Relaxed structures from a DFT study of the etch step (*Si)3Si(OCH3) + HF(g) → (*Si)2SiF(OCH3) + *SiH (HF breaking the Si-Si back bond) on Si(111), with one H on each top Si atom

They can include metastable forms, forms that only their symmetry keeps from distorting, and reference structures, such as a clean host or a free molecule. Many lattices were held, and may come from another functional. Learned potentials proposed many of the starting structures, and made any amorphous part.

A slab (1 C, 1 F, 21 H, 1 O and 54 Si atoms), relaxed in r2SCAN+rVV10 with the first 27 atoms held:
78
Lattice="11.531 0 0 -5.7655 9.9861 0 0 0 27.5" pbc="T T F"
H 1.922 1.11 6
H 5.765 1.11 6
H 9.609 1.11 6
H 0 4.438 6
H 3.844 4.438 6
H 7.687 4.438 6
H -1.922 7.767 6
H 1.922 7.767 6
H 5.766 7.767 6
Si 1.922 1.11 7.496
Si 5.765 1.11 7.496
Si 9.609 1.11 7.496
Si 0 4.438 7.496
Si 3.844 4.438 7.496
Si 7.687 4.438 7.496
Si -1.922 7.767 7.496
Si 1.922 7.767 7.496
Si 5.766 7.767 7.496
Si 0 0 8.28
Si 3.844 0 8.28
Si 7.687 0 8.28
Si -1.922 3.329 8.28
Si 1.922 3.329 8.28
Si 5.766 3.329 8.28
Si -3.844 6.657 8.28
Si 0 6.657 8.28
Si 3.844 6.657 8.28
Si 0.001 0.001 10.626
Si 7.688 0.003 10.628
Si 1.923 3.327 10.629
Si 5.77 3.328 10.629
Si 9.608 3.327 10.629
Si 0.001 6.652 10.627
Si 3.846 6.657 10.629
Si 7.687 6.656 10.629
Si -1.923 9.983 10.623
Si 0 2.22 11.414
Si 3.848 2.216 11.404
Si 7.689 2.219 11.425
Si -1.922 5.546 11.413
Si 1.928 5.545 11.417
Si 5.765 5.546 11.42
Si -3.844 8.876 11.412
Si 0 8.873 11.398
Si 3.845 8.878 11.411
Si -0.008 8.877 13.739
Si 0.002 2.219 13.765
Si 3.851 2.198 13.751
Si 7.685 2.22 13.78
Si -1.929 5.547 13.76
Si 5.766 5.546 13.777
Si 1.917 5.551 13.774
Si -3.842 8.879 13.76
Si 3.844 8.883 13.76
Si 1.924 1.11 14.525
Si 5.77 1.093 14.53
Si 9.611 1.112 14.53
Si -0.008 4.438 14.525
Si 3.838 4.412 14.512
Si 7.691 4.439 14.545
Si -1.92 7.766 14.518
Si 1.913 7.782 14.509
Si 5.767 7.772 14.52
H 5.755 1.05 16.018
H 1.928 1.106 16.019
H 9.619 1.102 16.025
H -0.008 4.44 16.022
H 7.715 4.456 16.035
H -1.911 7.772 16.013
H 1.893 7.817 16.003
H 5.776 7.789 16.016
O 3.842 4.267 16.191
H 2.32 5.482 16.922
H 3.938 6.239 16.889
H 5.044 3.536 16.96
C 3.389 5.31 17.068
F 5.771 3.198 17.475
H 3.57 4.978 18.091

A slab (1 C, 1 F, 21 H, 1 O and 54 Si atoms), relaxed in r2SCAN+rVV10 with the first 27 atoms held:
78
Lattice="11.531 0 0 -5.7655 9.9861 0 0 0 27.5" pbc="T T F"
H 1.922 1.11 6
H 5.765 1.11 6
H 9.609 1.11 6
H 0 4.438 6
H 3.844 4.438 6
H 7.687 4.438 6
H -1.922 7.767 6
H 1.922 7.767 6
H 5.766 7.767 6
Si 1.922 1.11 7.496
Si 5.765 1.11 7.496
Si 9.609 1.11 7.496
Si 0 4.438 7.496
Si 3.844 4.438 7.496
Si 7.687 4.438 7.496
Si -1.922 7.767 7.496
Si 1.922 7.767 7.496
Si 5.766 7.767 7.496
Si 0 0 8.28
Si 3.844 0 8.28
Si 7.687 0 8.28
Si -1.922 3.329 8.28
Si 1.922 3.329 8.28
Si 5.766 3.329 8.28
Si -3.844 6.657 8.28
Si 0 6.657 8.28
Si 3.844 6.657 8.28
Si -0.006 0.012 10.627
Si 7.692 0.012 10.627
Si -1.921 3.342 10.628
Si 1.926 3.333 10.63
Si 5.76 3.328 10.63
Si 0.027 6.639 10.645
Si 7.662 6.638 10.645
Si 3.846 6.667 10.646
Si -1.925 9.923 10.58
Si 3.841 2.144 11.289
Si 0.001 2.234 11.414
Si 7.689 2.233 11.414
Si -1.92 5.561 11.419
Si -3.855 8.871 11.39
Si 0.008 8.873 11.385
Si 3.843 8.891 11.429
Si 1.958 5.54 11.487
Si 5.734 5.535 11.485
Si 3.84 2.142 13.593
H 3.826 3.634 13.694
Si -3.827 8.951 13.726
Si -0.02 8.957 13.719
Si -0.003 2.275 13.764
Si 7.693 2.275 13.764
Si -1.915 5.6 13.769
Si 3.838 8.922 13.783
Si 1.909 5.637 13.869
Si 5.782 5.624 13.867
Si 1.928 1.174 14.497
Si 5.758 1.18 14.493
Si 9.612 1.159 14.528
Si -1.919 7.833 14.504
Si 1.868 7.886 14.545
Si 5.809 7.875 14.53
Si -0.009 4.485 14.562
Si 7.711 4.486 14.556
Si 3.841 5.092 15.113
H 1.999 1.17 15.988
H 5.686 1.168 15.984
H 9.613 1.162 16.024
F 3.896 3.739 16.006
H -1.916 7.847 15.999
H 1.777 7.979 16.028
H 5.885 7.962 16.017
H -0.054 4.448 16.055
H 7.755 4.45 16.051
O 3.759 6.227 16.31
H 5.508 5.877 17.402
C 4.448 6.116 17.551
H 4.373 7.079 18.06
H 3.994 5.339 18.171

A slab (1 C, 1 F, 21 H, 1 O and 54 Si atoms), relaxed in r2SCAN+rVV10 with the first 27 atoms held:
78
Lattice="11.531 0 0 -5.7655 9.9861 0 0 0 27.5" pbc="T T F"
H 1.922 1.11 6
H 5.765 1.11 6
H 9.609 1.11 6
H 0 4.438 6
H 3.844 4.438 6
H 7.687 4.438 6
H -1.922 7.767 6
H 1.922 7.767 6
H 5.766 7.767 6
Si 1.922 1.11 7.496
Si 5.765 1.11 7.496
Si 9.609 1.11 7.496
Si 0 4.438 7.496
Si 3.844 4.438 7.496
Si 7.687 4.438 7.496
Si -1.922 7.767 7.496
Si 1.922 7.767 7.496
Si 5.766 7.767 7.496
Si 0 0 8.28
Si 3.844 0 8.28
Si 7.687 0 8.28
Si -1.922 3.329 8.28
Si 1.922 3.329 8.28
Si 5.766 3.329 8.28
Si -3.844 6.657 8.28
Si 0 6.657 8.28
Si 3.844 6.657 8.28
Si 3.843 0.002 10.629
Si -1.92 3.328 10.627
Si 1.922 3.327 10.628
Si 5.767 3.328 10.63
Si -0.002 6.659 10.623
Si 3.845 6.657 10.629
Si 7.686 6.657 10.629
Si -5.763 9.985 10.626
Si 1.924 9.985 10.627
Si 0.001 2.216 11.412
Si 3.846 2.223 11.42
Si 7.69 2.217 11.413
Si -1.921 5.547 11.408
Si 1.92 5.547 11.404
Si 5.764 5.544 11.419
Si -3.842 8.876 11.416
Si 0.001 8.876 11.408
Si 3.847 8.876 11.412
Si 0.003 2.218 13.76
Si 3.848 2.222 13.778
Si 7.694 2.214 13.762
Si -1.916 5.548 13.753
Si 5.769 5.548 13.777
Si 1.898 5.558 13.751
Si -3.838 8.878 13.767
Si 0.004 8.87 13.754
Si 3.844 8.873 13.76
Si 1.923 1.11 14.53
Si 5.774 1.098 14.517
Si 9.616 1.104 14.523
Si -0.007 4.432 14.531
Si 7.702 4.435 14.516
Si 3.816 4.459 14.514
Si -1.916 7.764 14.524
Si 1.924 7.772 14.53
Si 5.769 7.772 14.528
H 1.918 1.106 16.026
H 5.786 1.07 16.012
H 9.614 1.105 16.018
H -0.016 4.431 16.021
H 7.737 4.433 16.011
H -1.912 7.76 16.018
H 1.922 7.779 16.022
H 5.767 7.777 16.024
O 3.669 4.545 16.187
H 5.143 3.224 16.858
H 5.522 4.96 17.043
H 2.47 5.203 17.029
C 4.729 4.209 17.094
F 1.816 5.579 17.61
H 4.306 4.194 18.099

A slab (1 C, 1 F, 21 H, 1 O and 54 Si atoms), relaxed in r2SCAN+rVV10 with the first 27 atoms held:
78
Lattice="11.531 0 0 -5.7655 9.9861 0 0 0 27.5" pbc="T T F"
H 1.922 1.11 6
H 5.765 1.11 6
H 9.609 1.11 6
H 0 4.438 6
H 3.844 4.438 6
H 7.687 4.438 6
H -1.922 7.767 6
H 1.922 7.767 6
H 5.766 7.767 6
Si 1.922 1.11 7.496
Si 5.765 1.11 7.496
Si 9.609 1.11 7.496
Si 0 4.438 7.496
Si 3.844 4.438 7.496
Si 7.687 4.438 7.496
Si -1.922 7.767 7.496
Si 1.922 7.767 7.496
Si 5.766 7.767 7.496
Si 0 0 8.28
Si 3.844 0 8.28
Si 7.687 0 8.28
Si -1.922 3.329 8.28
Si 1.922 3.329 8.28
Si 5.766 3.329 8.28
Si -3.844 6.657 8.28
Si 0 6.657 8.28
Si 3.844 6.657 8.28
Si 0.001 0.003 10.626
Si 7.688 0.001 10.628
Si -1.92 3.328 10.628
Si 1.92 3.329 10.629
Si 5.766 3.327 10.63
Si 0.001 6.657 10.629
Si 3.844 6.658 10.629
Si 7.686 6.654 10.627
Si -1.919 9.984 10.623
Si 0.001 2.22 11.422
Si 3.843 2.217 11.405
Si 7.69 2.219 11.415
Si -1.921 5.547 11.411
Si 1.926 5.546 11.417
Si 5.762 5.546 11.418
Si -3.842 8.874 11.399
Si 0.003 8.877 11.412
Si 3.846 8.878 11.412
Si -3.832 8.879 13.74
Si 0.008 2.222 13.776
Si 3.842 2.199 13.753
Si 7.691 2.219 13.766
Si -1.912 5.548 13.758
Si 1.925 5.547 13.772
Si 5.775 5.552 13.776
Si 0.002 8.88 13.761
Si 3.847 8.883 13.762
Si 1.922 1.095 14.531
Si 5.77 1.11 14.527
Si 9.614 1.113 14.53
Si 0.001 4.44 14.539
Si 3.852 4.414 14.511
Si 7.702 4.439 14.525
Si -1.919 7.766 14.518
Si 1.925 7.772 14.52
Si 5.78 7.784 14.512
H 1.937 1.055 16.02
H 5.764 1.107 16.021
H 9.607 1.105 16.024
H 7.709 4.438 16.021
H -0.02 4.458 16.03
H -1.928 7.771 16.013
H 1.914 7.785 16.016
H 5.803 7.819 16.006
O 3.842 4.277 16.191
H 3.776 6.265 16.844
H 2.64 3.547 16.964
H 5.371 5.466 16.953
C 4.292 5.325 17.063
F 1.917 3.208 17.483
H 4.064 5.019 18.084

A slab (1 C, 1 F, 21 H, 1 O and 54 Si atoms), relaxed in r2SCAN+rVV10 with the first 27 atoms held:
78
Lattice="11.531 0 0 -5.7655 9.9861 0 0 0 27.5" pbc="T T F"
H 1.922 1.11 6
H 5.765 1.11 6
H 9.609 1.11 6
H 0 4.438 6
H 3.844 4.438 6
H 7.687 4.438 6
H -1.922 7.767 6
H 1.922 7.767 6
H 5.766 7.767 6
Si 1.922 1.11 7.496
Si 5.765 1.11 7.496
Si 9.609 1.11 7.496
Si 0 4.438 7.496
Si 3.844 4.438 7.496
Si 7.687 4.438 7.496
Si -1.922 7.767 7.496
Si 1.922 7.767 7.496
Si 5.766 7.767 7.496
Si 0 0 8.28
Si 3.844 0 8.28
Si 7.687 0 8.28
Si -1.922 3.329 8.28
Si 1.922 3.329 8.28
Si 5.766 3.329 8.28
Si -3.844 6.657 8.28
Si 0 6.657 8.28
Si 3.844 6.657 8.28
Si 0.001 0.003 10.626
Si 7.688 0.001 10.627
Si -1.919 3.327 10.628
Si 1.919 3.329 10.628
Si 5.766 3.327 10.629
Si 0.002 6.657 10.629
Si 3.844 6.658 10.629
Si 7.686 6.653 10.627
Si -1.92 9.984 10.623
Si 0.002 2.219 11.423
Si 3.842 2.217 11.404
Si 7.689 2.219 11.415
Si -1.921 5.546 11.41
Si 1.926 5.546 11.418
Si 5.762 5.545 11.419
Si -3.842 8.874 11.398
Si 0.002 8.877 11.413
Si 3.846 8.879 11.41
Si -3.834 8.877 13.739
Si 0.009 2.222 13.776
Si 3.84 2.198 13.753
Si 7.69 2.218 13.765
Si -1.911 5.546 13.757
Si 1.927 5.548 13.774
Si 5.772 5.55 13.778
Si 0 8.88 13.762
Si 3.847 8.885 13.76
Si 1.922 1.093 14.532
Si 5.769 1.109 14.527
Si 9.615 1.114 14.53
Si 0.003 4.44 14.54
Si 3.85 4.41 14.515
Si 7.701 4.438 14.523
Si -1.921 7.765 14.517
Si 1.925 7.775 14.52
Si 5.778 7.783 14.51
H 1.937 1.054 16.021
H 5.763 1.108 16.022
H 9.609 1.104 16.024
H 7.709 4.438 16.019
H -0.018 4.456 16.031
H -1.933 7.772 16.012
H 1.92 7.791 16.016
H 5.801 7.819 16.005
O 3.836 4.263 16.194
H 3.717 6.239 16.878
H 2.63 3.537 16.962
H 5.336 5.488 16.957
C 4.265 5.312 17.076
F 1.909 3.204 17.488
H 4.059 4.984 18.095

A slab (1 C, 1 F, 21 H, 1 O and 54 Si atoms), relaxed in r2SCAN+rVV10 with the first 27 atoms held:
78
Lattice="11.531 0 0 -5.7655 9.9861 0 0 0 27.5" pbc="T T F"
H 1.922 1.11 6
H 5.765 1.11 6
H 9.609 1.11 6
H 0 4.438 6
H 3.844 4.438 6
H 7.687 4.438 6
H -1.922 7.767 6
H 1.922 7.767 6
H 5.766 7.767 6
Si 1.922 1.11 7.496
Si 5.765 1.11 7.496
Si 9.609 1.11 7.496
Si 0 4.438 7.496
Si 3.844 4.438 7.496
Si 7.687 4.438 7.496
Si -1.922 7.767 7.496
Si 1.922 7.767 7.496
Si 5.766 7.767 7.496
Si 0 0 8.28
Si 3.844 0 8.28
Si 7.687 0 8.28
Si -1.922 3.329 8.28
Si 1.922 3.329 8.28
Si 5.766 3.329 8.28
Si -3.844 6.657 8.28
Si 0 6.657 8.28
Si 3.844 6.657 8.28
Si 0.001 0.001 10.627
Si 3.844 0.001 10.628
Si 7.689 -0.001 10.628
Si -1.919 3.327 10.627
Si 1.922 3.325 10.628
Si 5.766 3.327 10.63
Si 0 6.66 10.623
Si 3.844 6.657 10.629
Si 7.684 6.657 10.627
Si 0.002 2.218 11.422
Si 3.845 2.22 11.418
Si 7.691 2.218 11.413
Si -1.922 5.549 11.399
Si 1.921 5.546 11.404
Si 5.763 5.544 11.418
Si -3.843 8.876 11.411
Si 0.002 8.877 11.412
Si 3.846 8.876 11.415
Si -1.913 5.552 13.74
Si 0.007 2.22 13.775
Si 3.847 2.218 13.774
Si 7.696 2.215 13.763
Si 5.773 5.549 13.775
Si 1.906 5.55 13.752
Si -3.837 8.882 13.759
Si 0.005 8.873 13.761
Si 3.846 8.876 13.765
Si 1.926 1.106 14.541
Si 5.774 1.104 14.522
Si 9.617 1.107 14.529
Si -0.009 4.44 14.529
Si 7.71 4.439 14.51
Si 3.828 4.452 14.515
Si -1.919 7.765 14.518
Si 1.926 7.764 14.526
Si 5.774 7.774 14.524
H 1.928 1.084 16.033
H 5.781 1.09 16.017
H 9.609 1.107 16.024
H 7.752 4.442 16.004
H -0.034 4.468 16.019
H -1.92 7.755 16.012
H 1.919 7.761 16.021
H 5.778 7.78 16.02
O 3.703 4.51 16.193
H 5.429 3.51 16.832
H 2.467 3.86 16.998
H 5.463 5.29 16.983
C 4.836 4.399 17.069
F 1.822 3.43 17.549
H 4.455 4.316 18.087

A slab (1 C, 1 F, 21 H, 1 O and 54 Si atoms), relaxed in r2SCAN+rVV10 with the first 27 atoms held:
78
Lattice="11.531 0 0 -5.7655 9.9861 0 0 0 27.5" pbc="T T F"
H 1.922 1.11 6
H 5.765 1.11 6
H 9.609 1.11 6
H 0 4.438 6
H 3.844 4.438 6
H 7.687 4.438 6
H -1.922 7.767 6
H 1.922 7.767 6
H 5.766 7.767 6
Si 1.922 1.11 7.496
Si 5.765 1.11 7.496
Si 9.609 1.11 7.496
Si 0 4.438 7.496
Si 3.844 4.438 7.496
Si 7.687 4.438 7.496
Si -1.922 7.767 7.496
Si 1.922 7.767 7.496
Si 5.766 7.767 7.496
Si 0 0 8.28
Si 3.844 0 8.28
Si 7.687 0 8.28
Si -1.922 3.329 8.28
Si 1.922 3.329 8.28
Si 5.766 3.329 8.28
Si -3.844 6.657 8.28
Si 0 6.657 8.28
Si 3.844 6.657 8.28
Si 3.847 0.035 10.645
Si 1.914 3.326 10.646
Si 5.762 3.335 10.63
Si 9.603 3.319 10.627
Si 0.031 6.646 10.645
Si -3.786 6.691 10.579
Si 3.845 6.654 10.629
Si 1.911 9.981 10.628
Si 5.753 9.985 10.626
Si 5.833 5.588 11.287
Si -0.011 2.211 11.43
Si 7.676 2.213 11.413
Si -1.911 5.542 11.388
Si -3.844 8.888 11.388
Si -0.011 8.872 11.417
Si 3.832 8.871 11.414
Si 3.835 2.256 11.49
Si 1.95 5.525 11.486
Si 5.835 5.582 13.59
H 4.554 4.819 13.69
Si -1.991 5.525 13.723
Si -3.902 8.816 13.722
Si -0.035 2.193 13.784
Si 7.642 2.189 13.763
Si -0.046 8.855 13.767
Si 3.795 8.854 13.764
Si 3.774 2.159 13.873
Si 1.853 5.522 13.868
Si 1.846 1 14.548
Si 9.567 1.086 14.528
Si -0.112 4.422 14.529
Si 7.632 4.412 14.493
Si -1.976 7.734 14.503
Si 5.708 7.721 14.496
Si 5.734 1.075 14.562
Si 1.872 7.761 14.555
Si 3.281 4.104 15.118
H 1.811 0.879 16.032
H 9.564 1.084 16.024
H -0.228 4.447 16.016
H 7.6 4.476 15.984
F 4.429 4.829 16.006
H -1.985 7.728 15.999
H 5.752 7.665 15.987
H 1.881 7.82 16.05
H 5.792 1.05 16.055
O 2.339 3.474 16.317
H 1.767 5.177 17.39
C 2.09 4.141 17.551
H 1.294 3.601 18.067
H 2.99 4.145 18.171

A slab (1 C, 1 F, 21 H, 1 O and 54 Si atoms), relaxed in r2SCAN+rVV10 with the first 27 atoms held:
78
Lattice="11.531 0 0 -5.7655 9.9861 0 0 0 27.5" pbc="T T F"
H 1.922 1.11 6
H 5.765 1.11 6
H 9.609 1.11 6
H 0 4.438 6
H 3.844 4.438 6
H 7.687 4.438 6
H -1.922 7.767 6
H 1.922 7.767 6
H 5.766 7.767 6
Si 1.922 1.11 7.496
Si 5.765 1.11 7.496
Si 9.609 1.11 7.496
Si 0 4.438 7.496
Si 3.844 4.438 7.496
Si 7.687 4.438 7.496
Si -1.922 7.767 7.496
Si 1.922 7.767 7.496
Si 5.766 7.767 7.496
Si 0 0 8.28
Si 3.844 0 8.28
Si 7.687 0 8.28
Si -1.922 3.329 8.28
Si 1.922 3.329 8.28
Si 5.766 3.329 8.28
Si -3.844 6.657 8.28
Si 0 6.657 8.28
Si 3.844 6.657 8.28
Si 3.847 0.035 10.645
Si 1.915 3.325 10.646
Si 5.761 3.334 10.63
Si 9.604 3.318 10.628
Si 0.03 6.645 10.645
Si -3.786 6.69 10.579
Si 3.846 6.654 10.628
Si 1.911 9.981 10.629
Si 5.754 9.985 10.626
Si 5.833 5.587 11.287
Si -0.01 2.211 11.431
Si 7.676 2.213 11.413
Si -1.911 5.541 11.389
Si -3.843 8.887 11.388
Si -0.011 8.872 11.418
Si 3.832 8.871 11.414
Si 3.835 2.256 11.491
Si 1.951 5.525 11.484
Si 5.833 5.58 13.589
H 4.554 4.816 13.694
Si -1.991 5.523 13.725
Si -3.902 8.814 13.722
Si -0.035 2.191 13.786
Si 7.641 2.188 13.763
Si -0.046 8.855 13.768
Si 3.794 8.852 13.765
Si 3.773 2.163 13.876
Si 1.854 5.521 13.865
Si 1.848 0.998 14.547
Si 9.566 1.084 14.528
Si -0.11 4.423 14.528
Si 7.631 4.41 14.494
Si -1.975 7.732 14.503
Si 5.708 7.72 14.495
Si 5.732 1.075 14.562
Si 1.872 7.759 14.556
Si 3.269 4.105 15.131
H 1.814 0.874 16.032
H 9.56 1.082 16.024
H -0.22 4.454 16.016
H 7.599 4.475 15.985
F 4.421 4.831 16.012
H -1.987 7.727 15.999
H 5.751 7.663 15.986
H 5.792 1.051 16.056
H 1.883 7.813 16.051
O 2.327 3.475 16.324
C 2.163 3.962 17.651
H 1.109 4.206 17.812
H 2.771 4.852 17.837
H 2.459 3.177 18.352

A slab (1 C, 1 F, 21 H, 1 O and 54 Si atoms), relaxed in r2SCAN+rVV10 with the first 27 atoms held:
78
Lattice="11.531 0 0 -5.7655 9.9861 0 0 0 27.5" pbc="T T F"
H 1.922 1.11 6
H 5.765 1.11 6
H 9.609 1.11 6
H 0 4.438 6
H 3.844 4.438 6
H 7.687 4.438 6
H -1.922 7.767 6
H 1.922 7.767 6
H 5.766 7.767 6
Si 1.922 1.11 7.496
Si 5.765 1.11 7.496
Si 9.609 1.11 7.496
Si 0 4.438 7.496
Si 3.844 4.438 7.496
Si 7.687 4.438 7.496
Si -1.922 7.767 7.496
Si 1.922 7.767 7.496
Si 5.766 7.767 7.496
Si 0 0 8.28
Si 3.844 0 8.28
Si 7.687 0 8.28
Si -1.922 3.329 8.28
Si 1.922 3.329 8.28
Si 5.766 3.329 8.28
Si -3.844 6.657 8.28
Si 0 6.657 8.28
Si 3.844 6.657 8.28
Si 3.849 0.034 10.644
Si 11.517 0.001 10.627
Si 1.916 3.323 10.647
Si 5.763 3.336 10.629
Si 9.602 3.32 10.626
Si 0.031 6.643 10.645
Si -3.788 6.693 10.579
Si 3.843 6.653 10.63
Si 1.911 9.981 10.628
Si 5.832 5.59 11.287
Si -0.012 2.214 11.43
Si 7.676 2.213 11.412
Si -1.914 5.543 11.387
Si -3.844 8.891 11.388
Si -0.01 8.869 11.417
Si 3.832 8.87 11.414
Si 3.84 2.255 11.487
Si 1.948 5.521 11.491
Si 5.83 5.591 13.59
H 4.533 4.854 13.687
Si -2 5.527 13.721
Si -3.899 8.825 13.723
Si -0.041 2.203 13.785
Si 7.643 2.189 13.762
Si -0.041 8.847 13.766
Si 3.794 8.854 13.765
Si 3.787 2.169 13.87
Si 1.839 5.515 13.875
Si 1.85 1.017 14.529
Si 9.567 1.086 14.528
Si -0.129 4.428 14.547
Si 7.622 4.412 14.493
Si -1.977 7.735 14.502
Si 5.713 7.73 14.495
Si 5.737 1.068 14.555
Si 1.876 7.755 14.562
Si 3.275 4.114 15.12
H 1.812 0.903 16.016
H 5.794 1.045 16.05
H 9.564 1.084 16.023
H -0.252 4.457 16.032
H 7.595 4.477 15.984
F 4.478 4.752 16.004
H -1.987 7.729 15.998
H 5.756 7.671 15.986
H 1.883 7.815 16.055
O 2.265 3.609 16.324
H 3.461 2.239 17.358
C 2.733 3.038 17.543
H 1.872 2.614 18.065
H 3.2 3.803 18.168

A slab (1 C, 1 F, 21 H, 1 O and 54 Si atoms), relaxed in r2SCAN+rVV10 with the first 27 atoms held:
78
Lattice="11.531 0 0 -5.7655 9.9861 0 0 0 27.5" pbc="T T F"
H 1.922 1.11 6
H 5.766 1.11 6
H 9.609 1.11 6
H 0 4.438 6
H 3.844 4.438 6
H 7.687 4.438 6
H -1.922 7.767 6
H 1.922 7.767 6
H 5.766 7.767 6
Si 1.922 1.11 7.496
Si 5.766 1.11 7.496
Si 9.609 1.11 7.496
Si 0 4.438 7.496
Si 3.844 4.438 7.496
Si 7.687 4.438 7.496
Si -1.922 7.767 7.496
Si 1.922 7.767 7.496
Si 5.766 7.767 7.496
Si 0 0 8.28
Si 3.844 0 8.28
Si 7.687 0 8.28
Si -1.922 3.329 8.28
Si 1.922 3.329 8.28
Si 5.766 3.329 8.28
Si -3.844 6.658 8.28
Si 0 6.658 8.28
Si 3.844 6.658 8.28
Si -0.006 0.012 10.627
Si 7.691 0.012 10.626
Si -1.922 3.341 10.628
Si 1.927 3.332 10.63
Si 5.758 3.327 10.629
Si 0.028 6.638 10.645
Si 7.66 6.636 10.645
Si 3.846 6.666 10.646
Si -1.925 9.92 10.579
Si 3.841 2.141 11.287
Si 0 2.233 11.413
Si 7.687 2.233 11.413
Si -1.92 5.56 11.418
Si -3.855 8.869 11.389
Si 0.008 8.872 11.386
Si 3.843 8.891 11.429
Si 1.959 5.539 11.49
Si 5.732 5.534 11.488
Si 3.839 2.142 13.59
H 3.822 3.634 13.694
Si -3.825 8.949 13.725
Si -0.019 8.958 13.72
Si -0.003 2.274 13.763
Si 7.692 2.275 13.763
Si -1.914 5.599 13.768
Si 3.839 8.921 13.783
Si 1.91 5.637 13.874
Si 5.782 5.623 13.871
Si 1.928 1.173 14.496
Si 5.757 1.181 14.494
Si 9.611 1.159 14.527
Si -1.918 7.831 14.503
Si 1.868 7.886 14.547
Si 5.81 7.876 14.53
Si -0.009 4.483 14.562
Si 7.712 4.485 14.557
Si 3.842 5.094 15.121
H 2.001 1.168 15.987
H 5.688 1.17 15.985
H 9.611 1.161 16.023
F 3.897 3.74 16.012
H -1.916 7.843 15.999
H 1.78 7.98 16.031
H 5.888 7.967 16.017
H -0.059 4.445 16.055
H 7.759 4.445 16.051
O 3.762 6.229 16.317
H 5.534 5.928 17.388
C 4.466 6.117 17.551
H 4.355 7.063 18.085
H 4.052 5.305 18.154
